{"compound": "a-InZnO (In:Zn = 1:5)", "system": "Zn atom (neighbours O at 1.91, 1.95 and 1.99 Å; H at 1.71 Å; nearest metal Zn at 2.82 Å; 1.71 Å from the defect) at an O vacancy holding two H (charge 0; as two H on metals; the missing O was bonded to 4 Zn; nearest metals Zn at 1.7 Å, Zn at 2.0 Å, Zn at 2.1 Å, Zn at 2.6 Å and In at 3.1 Å)", "method": "DFT (r2SCAN)", "remark": "not checked against measurements; a learned potential made the glass; with the core hole its sign may differ", "initial-state Zn 1s binding energy relative to the average for zinc in the defect-free film [eV]": 0.48, "initial-state zinc 1s core-electron binding energy minus that of the same atom without the defect [eV]": 0.59}
{"compound": "a-GaZnO (Ga:Zn = 1:5)", "system": "Zn atom (bonded to 3 O and 1 H; to 4 O without the defect; 1.90 Å from the defect) at an O vacancy holding one H (charge -1; as H on metal; the missing O was bonded to 2 Ga and 1 Zn; nearest metals Ga at 1.6 Å, Zn at 2.0 Å, Ga at 2.9 Å, Zn at 3.0 Å and Zn at 3.3 Å)", "method": "DFT (r2SCAN)", "remark": "not checked against measurements; a learned potential made the glass; metals trap two of the electrons, and in HSE06 such forms are almost never as stable as charge +1; without the cell's charged background, about 0.2 eV higher per unit of positive charge; with the core hole its sign may differ", "initial-state Zn 1s binding energy relative to the average for zinc in the defect-free film [eV]": 0.90, "initial-state zinc 1s core-electron binding energy minus that of the same atom without the defect [eV]": 0.70}
{"compound": "a-InZnO (In:Zn = 2:1)", "system": "Zn atom (bonded to 4 O; 3.97 Å from the defect) at an O vacancy holding one H (charge -1; as H on metal; the missing O was bonded to 3 In; nearest metals In at 1.7 Å, In at 2.3 Å, In at 2.5 Å, In at 3.0 Å and In at 3.0 Å)", "method": "DFT (r2SCAN)", "remark": "not checked against measurements; a learned potential made the glass; the structure isn't a minimum in HSE06; it may ionize in a larger cell; metals trap two of the electrons, and in HSE06 such forms are almost never as stable as charge +1; without the cell's charged background, about 0.2 eV higher per unit of positive charge; with the core hole its sign may differ", "initial-state Zn 1s binding energy relative to the average for zinc in the defect-free film [eV]": -0.05, "initial-state zinc 1s core-electron binding energy minus that of the same atom without the defect [eV]": 0.07}
{"compound": "amorphous In-Ga-Zn oxide (In:Ga:Zn = 1:3:2)", "system": "Zn atom (with a share of the trapped electrons; neighbours O at 1.96, 2.02 and 2.10 Å; nearest metal Zn at 2.48 Å; 1.66 Å from the defect) at an O vacancy with one H 2.6 Å away (charge -1; as H on metal; the missing O was bonded to 1 Ga and 3 Zn; the metals nearest to the vacant site are Ga at 1.5 Å, Zn at 1.7 Å, Zn at 1.8 Å, Zn at 3.0 Å and Ga at 3.3 Å)", "method": "DFT (r2SCAN)", "remark": "not checked against measurements; a learned potential made the glass; metals trap two of the electrons, and in HSE06 such forms are almost never as stable as charge +1; without the cell's charged background, about 0.2 eV higher per unit of positive charge; with the core hole its sign may differ", "initial-state Zn 1s binding energy relative to the average for zinc in the defect-free film [eV]": 0.73, "initial-state zinc 1s core-electron binding energy minus that of the same atom without the defect [eV]": 0.70}
{"compound": "amorphous In-Ga-Zn-O (In:Ga:Zn = 1:1:2)", "system": "Zn atom (neighbours O at 1.98, 2.00, 2.02 and 2.02 Å; nearest metal Zn at 2.91 Å), quenched, defect-free, sample ID 8", "method": "DFT (r2SCAN)", "remark": "not checked against measurements; a learned potential made the glass", "initial-state Zn 1s binding energy relative to the average for zinc in the defect-free film [eV]": 0.43}
{"compound": "amorphous In-Ga-Zn-O (In:Ga:Zn = 1:2:1)", "system": "Zn atom (bonded to 4 O; 3.92 Å from the defect) at an O vacancy (charge +2; the missing O was bonded to 1 In, 1 Ga and 1 Zn; nearest metals Zn at 2.5 Å, In at 2.8 Å, Ga at 2.9 Å, Ga at 3.2 Å and Zn at 3.3 Å)", "method": "DFT (r2SCAN)", "remark": "not checked against measurements; a learned potential made the glass; without the cell's charged background, about 0.2 eV higher per unit of positive charge; with the core hole its sign may differ", "initial-state Zn 1s binding energy relative to the average for zinc in the defect-free film [eV]": -0.32, "initial-state zinc 1s core-electron binding energy minus that of the same atom without the defect [eV]": -0.12}
{"compound": "amorphous In-Ga-Zn oxide (In:Ga:Zn = 1:3:6)", "system": "Zn atom (bonded to 3 O; to 4 O without the defect; 1.99 Å from the defect) at an O vacancy holding one H (charge -1; as H on metal; the missing O was bonded to 1 In, 1 Ga and 2 Zn; nearest metals Zn at 1.5 Å, Ga at 1.7 Å, Zn at 2.0 Å, In at 2.6 Å and Ga at 3.5 Å)", "method": "DFT (r2SCAN)", "remark": "not checked against measurements; a learned potential made the glass; metals trap two of the electrons, and in HSE06 such forms are almost never as stable as charge +1; without the cell's charged background, about 0.2 eV higher per unit of positive charge; with the core hole its sign may differ", "initial-state Zn 1s binding energy relative to the average for zinc in the defect-free film [eV]": 0.47, "initial-state zinc 1s core-electron binding energy minus that of the same atom without the defect [eV]": 0.84}
{"compound": "amorphous In-Ga-Zn-O (In:Ga:Zn = 1:1:4)", "system": "Zn atom (bonded to 4 O; 1.94 Å from the defect) at an O vacancy (charge +2; the missing O was bonded to 1 In and 2 Zn; nearest metals Zn at 1.9 Å, Zn at 2.2 Å, Zn at 2.6 Å, In at 3.0 Å and In at 3.4 Å)", "method": "DFT (r2SCAN)", "remark": "not checked against measurements; a learned potential made the glass; without the cell's charged background, about 0.2 eV higher per unit of positive charge; with the core hole its sign may differ", "initial-state Zn 1s binding energy relative to the average for zinc in the defect-free film [eV]": 0.54, "initial-state zinc 1s core-electron binding energy minus that of the same atom without the defect [eV]": 0.66}
{"compound": "amorphous In-Zn oxide (In:Zn = 1:2)", "system": "Zn atom (neighbours O at 1.84, 1.92 and 1.93 Å; nearest metal Zn at 2.79 Å; 2.15 Å from the defect) at an O vacancy (charge +2; the missing O was bonded to 2 In and 2 Zn; nearest metals Zn at 2.2 Å, In at 2.5 Å, Zn at 2.6 Å, In at 2.6 Å and Zn at 3.3 Å)", "method": "DFT (r2SCAN)", "remark": "not checked against measurements; a learned potential made the glass; without the cell's charged background, about 0.2 eV higher per unit of positive charge; with the core hole its sign may differ", "initial-state Zn 1s binding energy relative to the average for zinc in the defect-free film [eV]": 1.09, "initial-state zinc 1s core-electron binding energy minus that of the same atom without the defect [eV]": 1.35}
{"compound": "a-GaZnO (Ga:Zn = 1:1)", "system": "Zn atom (bonded to 4 O; to 5 O without the defect; 2.06 Å from the defect) at an O vacancy (charge +2; the missing O was bonded to 2 Ga and 1 Zn; nearest metals Zn at 2.1 Å, Ga at 2.1 Å, Ga at 2.5 Å, Ga at 3.1 Å and Ga at 3.7 Å)", "method": "DFT (r2SCAN)", "remark": "not checked against measurements; a learned potential made the glass; includes a lasting rearrangement of the glass; without the cell's charged background, about 0.2 eV higher per unit of positive charge; with the core hole its sign may differ", "initial-state Zn 1s binding energy relative to the average for zinc in the defect-free film [eV]": -0.14, "initial-state zinc 1s core-electron binding energy minus that of the same atom without the defect [eV]": -0.17}
{"compound": "amorphous Ga-Zn oxide (Ga:Zn = 2:1)", "system": "Zn atom (neighbours O at 1.89, 1.96, 1.98 and 2.05 Å; nearest metal Ga at 2.98 Å; 2.34 Å from the defect) at interstitial H (charge +1; as a hydroxyl; nearest metals Zn at 2.3 Å, Ga at 2.4 Å, Zn at 2.5 Å, Ga at 2.7 Å and Ga at 3.2 Å)", "method": "DFT (r2SCAN)", "remark": "not checked against measurements; a learned potential made the glass; includes a lasting rearrangement of the glass; without the cell's charged background, about 0.2 eV higher per unit of positive charge; with the core hole its sign may differ", "initial-state Zn 1s binding energy relative to the average for zinc in the defect-free film [eV]": 0.13, "initial-state zinc 1s core-electron binding energy minus that of the same atom without the defect [eV]": -0.29}
{"compound": "amorphous form of InGaZnO4", "system": "Zn atom (bonded to 4 O; 3.90 Å from the defect) at interstitial H (charge +1; as a hydroxyl; nearest metals Zn at 2.6 Å, In at 2.6 Å, Ga at 2.6 Å, In at 2.7 Å and Zn at 2.8 Å)", "method": "DFT (r2SCAN)", "remark": "not checked against measurements; a learned potential made the glass; includes a lasting rearrangement of the glass; without the cell's charged background, about 0.2 eV higher per unit of positive charge; with the core hole its sign may differ", "initial-state Zn 1s binding energy relative to the average for zinc in the defect-free film [eV]": 0.04, "initial-state zinc 1s core-electron binding energy minus that of the same atom without the defect [eV]": -0.03}